{"compound": "Hf9W4Se", "space_group": "P63/mmc", "method": "r2SCAN", "modulus of elasticity in shear [GPa]": 64, "Young's modulus [GPa]": 167}